crystal	system	theory	remark	result
Mo-for-Zr substitution in amorphous Ru50Zr50	averaged over sites	r2SCAN	not checked against measurements; a learned potential made the glass; only 1 site gave a value; sites were chosen for an easy hop of the host's atom	binding energy to a neighboring Zr vacancy (positive = attractive) -0.16 eV; ΔE‡ for the hop into a neighboring Zr vacancy 0.66 eV
Ir-for-Zr substitution in amorphous Ru50Zr50	averaged over sites	r2SCAN	not checked against measurements; a learned potential made the glass; only 1 site gave a value; sites were chosen for an easy hop of the host's atom	binding energy to a neighboring Zr vacancy (positive = attractive) -0.06 eV; ΔE‡ for the hop into a neighboring Zr vacancy 0.41 eV
Sb-for-Zr substitution in amorphous Zr61Ni39	averaged over sites	r2SCAN	not checked against measurements; a learned potential made the glass; only 1 site gave a value; sites were chosen for an easy hop of the host's atom	binding energy to a neighboring Zr vacancy (positive = attractive) 0.34 eV; ΔE‡ for the hop into a neighboring Zr vacancy 0.60 eV
Au-for-Zr substitution in amorphous Ni50Zr50	averaged over sites	RPBE on r²SCAN geometries	not checked against measurements; a learned potential made the glass; only 1 site gave a value; sites were chosen for an easy hop of the host's atom	binding energy to a neighboring Zr vacancy (positive = attractive) -0.14 eV; ΔE‡ for the hop into a neighboring Zr vacancy 0.49 eV
Al on Zr's site in amorphous Zr61Ni39	mean over sites	PBEsol on r²SCAN geometries	not checked against measurements; a learned potential made the glass; only 1 site gave a value; sites were chosen for an easy hop of the host's atom	binding energy to a neighboring Zr vacancy (positive = attractive) 0.01 eV
Cu on Zr's site in amorphous ZrB2	mean over sites	PBEsol on r²SCAN geometries	not checked against measurements; a learned potential made the glass; some hops differ from the host atom's; sites were chosen for an easy hop of the host's atom	binding energy to a neighboring Zr vacancy (positive = attractive) 0.19 eV
Mo on Zr's site in amorphous Ni50Zr50	mean over sites	r2SCAN	not checked against measurements; a learned potential made the glass; only 1 site gave a value; sites were chosen for an easy hop of the host's atom	binding energy to a neighboring Zr vacancy (positive = attractive) -0.12 eV; ΔE‡ for the hop into a neighboring Zr vacancy 0.94 eV
Ru-for-Zr substitution in amorphous ZrB2	averaged over sites	PBEsol on r²SCAN geometries	not checked against measurements; a learned potential made the glass; sites were chosen for an easy hop of the host's atom	binding energy to a neighboring Zr vacancy (positive = attractive) 0.11 eV; ΔE‡ for the hop into a neighboring Zr vacancy 1.92 eV; ΔQ relative to Zr self-diffusion (ΔEm − Eb, vacancy mechanism, Eb > 0 for attraction) 0.41 eV